Simulation summary

HfCoSi (Pnma), (010) biaxial strain, ε = -2% by r2SCAN meta-GGA → longest Co–neighbour distance in the first coordination sphere 2.400 Å, strain perpendicular to the (010) plane 1.712 %